BrF3K4 in #47 by SCAN (remark: doubtful: it includes the strain energy of another functional's geometry) → formation energy from the elements -2.6 eV/atom
Fe9Se10 in #2 by hybrid DFT (HSE06) (remark: doubtful: it includes the strain energy of another functional's geometry) → formation energy from the elements -0.3 eV/atom
Hf4N2O5 in #108 by r²SCAN+D3(BJ)-ATM → formation energy from the elements -3.2 eV/atom
2H-S2Sn by rev-vdW-DF2 → formation energy from the elements -0.5 eV/atom; vs measured: formation enthalpy = -153.6 kJ/mol (298 K)